First-principles data

Compound & Case & Method & Remark & Nearest C neighbour distance from the Ti solute [Å] & Nearest Ir neighbour distance from the Ti solute [Å] & Nearest Si neighbour distance from the Ti solute [Å] & q$_{Bader}$ of the Ti solute [e] & Hirshfeld magnetic moment of the Ti solute [Bohr magnetons] & Volume of the Voronoi polyhedron around the Ti solute [Å^3] \\
\hline
Ti at the coincidence heterointerface of Ir(111) on Si-terminated 3C-SiC(111) & preferred site, area per solute 0.77 nm², surface cell ratio 4:3, relative rotation 30°, residual SiC strain 1.9% / 1.9% & r²SCAN & an idealized interface, with no sites tried inside the SiC & 2.55 & 2.65 & 2.85 & 1.63 & 0.00 & 14.7 \\